First-principles data

compound	space group	system	functional	remark	Hf-177 isotropic HFCC [MHz]	¹⁷⁷Hf anisotropic hyperfine parameter b (A∥ = a + 2b) [MHz]
ordered Hf0.5Zr0.5O2	Pc	Si_Hf–Si_Hf pair, polar orthorhombic phase, Hf and Zr in alternate (001) planes, charge -1, spin 1/2, about C1 symmetry, nucleus: Hf with 7 O at 2.10 to 2.24 Å, 3.68 Å from the atom with the most spin	HSE06	hardly checked against measurements for such a metal; this charge is never the stable one; the isotropic part lacks core polarization	13.6	-0.35
monoclinic HfO2	P21/c	Nb on Hf's site next to interstitial O, charge -2, spin 1/2, about C1 symmetry, nucleus: Hf with 7 O at 2.04 to 2.24 Å, 4.14 Å from the atom with the most spin	DD-PBE0 on HSE06 geometries	hardly checked against measurements for such a metal; the isotropic part lacks core polarization	4.06	0.37
hafnon (HfSiO4)	-	Sn_Hf, charge -1, spin 1/2, about D2d symmetry, nucleus: Hf with 8 O at 2.08 to 2.32 Å, 3.61 Å from the atom with the most spin, mean of 4 alike	r2SCAN on HSE06 geometries	this charge is never the stable one; the isotropic part lacks core polarization	-1.91	0.04
θ-Al2O3	C2/m	Hf_Al–V_Al pair, charge -1, spin 1/2, on the Al site with 4 O at a mean 1.77 Å and the Al site with 6 O at a mean 1.93 Å, about Cs symmetry, nucleus: Hf with 6 O at 1.98 to 2.17 Å, part of the defect, 6.58 Å from the atom with the most spin	r2SCAN on HSE06 geometries	the isotropic part lacks core polarization	-0.03	0.01